Simulation summary

Formula; Case; Method; Remark; Log10 of the backward rate constant in s⁻¹ (300 °C, per site at unit coverages)
SiH3CH3* → SiH2CH3* + H* on Ni/Si-terminated NiSi(111) with 1.9 Cp/nm² preadsorbed; supercell area of 1.54 nm²; harmonic transition-state theory on optB88-vdW//rev-vdW-DF2; the same calculation in rev-vdW-DF2 missed its lab check on clean surfaces' barriers; -1.2
reaction SiH4* + Cl* → SiH3* + HCl* on Ni-terminated δ-Ni2Si(100) (axes b < a < c) precovered with 5.7 Cl per nm²; supercell area of 1.05 nm²; harmonic transition-state theory on RPBE//rev-vdW-DF2; "an adsorbed state may be short-lived; the barrier may be too high, as the path starts above the reactants' lowest state"; 2.2
the reaction MoCp(CO)2* → MoCp(CO)* + CO* on Mo(111); -; harmonic transition-state theory on r2SCAN+rVV10//rev-vdW-DF2; "the same calculation in rev-vdW-DF2 missed its lab check on barriers; an adsorbate's ring lies on the surface, and has nearly left its metal; the saddle has no imaginary mode on a rigid slab"; 8.8
reaction Ru(PhEt)(chd)* → Ru(cyclo[CH2CHCHCHCHCH])(PhEt)* + H* on Ru(10-15); PhEt: ethylbenzene, chd: 1,3-cyclohexadiene; harmonic transition-state theory on rev-vdW-DF2; "this method missed its lab check on barriers; an adsorbate's ring lies on the surface, and has nearly left its metal"; 6.2
H-transfer step from adsorbed SiH2F2 to the Rh(100) surface, SiH2F2* → SiHF2* + H*; -; harmonic transition-state theory on RPBE//rev-vdW-DF2; "it probably has a faster way to split; no saddle was found on the path; a reactant or product has no intact minimum"; 4.0
the reaction SiH2F* → SiHF* + H* on Ir(100); -; harmonic transition-state theory on r2SCAN+rVV10//rev-vdW-DF2; "the same calculation in rev-vdW-DF2 missed its lab check on barriers; no saddle, as the path falls straight to the products; a reactant or product has no intact minimum"; -1.2
reaction Cu(hfac)(vtms)* → Cu(vtms)* + hfac* on Al/Cu-terminated θ-CuAl2(101); hfac: hexafluoroacetylacetonate, vtms: vinyltrimethylsilane, SiC5H12; harmonic transition-state theory on r2SCAN+rVV10//rev-vdW-DF2; "the same calculation in rev-vdW-DF2 missed its lab check on barriers; the surface itself rearranges"; 2.9
reaction HI* → H* + I* on Ru/Si-terminated CsCl-type RuSi(110) precovered with 5.1 I per nm²; supercell area of 0.97 nm²; harmonic transition-state theory on optB88-vdW//rev-vdW-DF2; "the same calculation in rev-vdW-DF2 missed its lab check on clean surfaces' barriers; the layer rearranges into a higher form than its reference, and a lower one may exist"; 8.3
reaction NH* → H* + N* on Al/Ni-terminated NiAl(110) precovered with 7.5 Al(CH3) per nm²; supercell area of 0.94 nm²; harmonic transition-state theory on optB88-vdW//rev-vdW-DF2; "the same calculation in rev-vdW-DF2 missed its lab check on clean surfaces' barriers; the barrier may be too high, as the path starts above the reactants' lowest state; the surface itself rearranges; the layer rearranges into a higher form than its reference, and a lower one may exist"; -4.5
the reaction SiH2I2* → SiH2I* + I* on Si-terminated IrSi(011) (axes b < a < c) precovered with 5.1 F per nm²; 1.57 nm² cell; harmonic transition-state theory on optB88-vdW//rev-vdW-DF2; "the same calculation in rev-vdW-DF2 missed its lab check on clean surfaces' barriers; a bond is so stretched that an adsorbate may be little more than its pieces; an adsorbed state may be short-lived"; -7.1